Calculated properties

crystal  functional  remark  result
the gas-phase dissociative electron attachment e⁻ + SnCpCl3 → SnCl3⁻ + Cp  r2SCAN-D4//ωB97X-D3(BJ)  not checked against measurements  thermochemical threshold at 0 K -1.99 eV
dissociation step *Ru(C₂H₅)F₄ → *RuF₄ + *C₂H₅ on the (0001) facet of Ru  optB88-vdW//rev-vdW-DF2  this method puts whole depositions too far uphill  reaction energy relative to isolated adsorbed species, without coadsorbate interactions -0.12 eV